Calculated properties

* cubic C (Fd-3m, cubic), K_i, in the energetically most favorable arrangement on its migration route: PBEsol (remark: a doubtful electronic state; the same calculation in r2SCAN missed its lab check) relaxation volume (charge +1, Fermi level at the valence band top) 17.9 Å³, relaxation volume (charge +1, Fermi level at the conduction band bottom) 18.7 Å³
* the gas-phase dissociative electron attachment e⁻ + SH → S + H⁻: PBE0-D3(BJ)//ωB97X-D3(BJ) (remark: not checked against measurements) thermochemical threshold energy at 0 K 3.02 eV
* zinc-blende InP (F-43m), Al on In's site, neutral, 1e20 defects/cm³: PBEsol (partly with r²SCAN force constants) + T-matrix and Boltzmann transport (remark: the same calculation in r2SCAN missed its lab check) mean phonon-defect scattering rate from the force-constant change alone (0.5 THz) 0.0051 ns⁻¹, mean phonon-defect scattering rate from the force-constant change alone (1 THz) 0.16 ns⁻¹, mean phonon-defect scattering rate from the force-constant change alone (1.5 THz) 2.9 ns⁻¹, mean phonon-defect scattering rate from the force-constant change alone (2 THz) 23 ns⁻¹, mean phonon-defect scattering rate from the force-constant change alone (3 THz) 12 ns⁻¹
* a single Co adatom on Ru(0001) under 1.5% of biaxial tension: transition-state theory on RPBE with r²SCAN+rVV10's prefactor (remark: not checked against measurements) rate per path of hopping in the easiest direction (25 °C) 7e+07 s⁻¹, rate per path of hopping in the easiest direction (100 °C) 6e+08 s⁻¹, rate per path of hopping in the easiest direction (250 °C) 7e+09 s⁻¹, rate per path of hopping in the easiest direction (400 °C) 2.7e+10 s⁻¹
* clean Si(100)-p(2×2) with buckled dimers, Cl atom (in ClH2Si; bonded to Si) of reacted SiH2Cl2 (split into ClH2Si (on Si) and Cl (on Si)), θ = 0.85 nm⁻²: r²SCAN+rVV10 (remark: other products may be lower) bond length Cl-Si 2.08 Å, height above the adsorbate-free surface's top heavy atom 1.7 Å
* alpha′-Ag3In (Pm-3m): r2SCAN (remark: not checked against measurements) product ρλ of resistivity and mean free path (constant mean free path) 9.12 ×10⁻¹⁶ Ω m²
* interface model 2 of SiO2 on Si(001), Si dangling bond (backed by three Si, a model of the Pb1 centre) near the interface, 1.1 Å into the Si from interface 2, total charge 0, reaction: Si-H → H in one of that atom's back bonds: HSE06 + transition-state theory with a kT/h prefactor (remark: one path at one site in one model; the bonds that change differ from those named; an end point may not be fully relaxed; more than one step, with one saddle converged; this method missed its lab check) log10 of the zero-point-corrected forward rate per second (at 125 °C) -10.6, log10 of the zero-point-corrected forward rate per second (at 400 °C) -0.8, log10 of the zero-point-corrected reverse rate per second (at 125 °C) 7.7, log10 of the zero-point-corrected reverse rate per second (at 400 °C) 10.1
* amorphous InGaZnO_x (In/Ga/Zn molar ratio 2/1/2), In atom (bonded to 5 O; to 6 O without the defect; 2.56 Å from the defect) at an O vacancy (charge 0; the missing O was bonded to 2 In, 1 Ga and 1 Zn; nearest metals Zn at 1.5 Å, In at 1.9 Å, Ga at 2.5 Å, In at 2.6 Å and Zn at 3.1 Å): HSE06 on r²SCAN geometries (remark: such values missed their lab check, which had only other elements; a learned potential made the glass) quadrupole coupling C_Q of ¹¹⁵In 174 MHz